A-type La2O3, copper substitutional on lanthanum, q = +2, S = 1, approximate C1 symmetry / HSE (remark: a lower, rearranged state exists) / net spin on all the Cu atoms: 0.00 electrons / net spin on all the La atoms: -0.01 electrons / net spin on all the O atoms: 2.02 electrons